Simulation summary

C2 adsorbed on the Ru(10-11) surface / r²SCAN+rVV10//rev-vdW-DF2 (remark: the same calculation in rev-vdW-DF2 missed its lab check) / formation energy ΔE_f with respect to gaseous CH4 and H2 2.75 eV